compound	space group	theory	result
V2In2N	R-3m, rhombohedral	PET-MAD-S 1.6 (machine-learned potential)	elastic constant C44 62.70 GPa; Poisson's ratio (Hill average) 0.287; longitudinal speed of sound in a polycrystal 4.961 km/s; transverse speed of sound in a polycrystal 2.709 km/s; elastic Debye temperature 360.5 K
TaVMoRu	F-43m, cubic	r²SCAN	lattice constant a 6.214 Å; density 11.88 g/cm³; mean distance to the nearest neighbour 2.691 Å